Simulation summary

formula & case & theory & remark & total ionisation cross section σ_ion for 50 eV electrons [Å²] & total ionisation cross section σ_ion for 70 eV electrons [Å²] & total ionisation cross section σ_ion for 100 eV electrons [Å²] & total ionisation cross section σ_ion for 200 eV electrons [Å²] & total ionisation cross section σ_ion for 500 eV electrons [Å²] & total ionisation cross section σ_ion for 1000 eV electrons [Å²] \\
\hline
gaseous P(OEt)2 & name: diethoxophosphorus & binary-encounter-Bethe (BEB) theory on G0W0 levels//ωB97X-D3(BJ) & not checked against measurements & 17.2 & 18.4 & 18.0 & 14.5 & 8.56 & 5.20 \\